First-principles data

| Formula | Symmetry | Method | Result |
|---|---|---|---|
| Ba2CoN (barium cobalt nitride) | I4/mcm | DFT-PBEsol | density ρ 5.43 g/cc; E_hull (compound itself excluded from the hull) -41 meV/atom; density of states at the Fermi energy 1.01 per eV per atom |
| NiWS4 (nickel tungsten sulfide) | Ibam | DD-r²SCANH with spin-orbit coupling | DD-r²SCANH Eg(min. direct) − Eg(fundamental) 0.10 eV |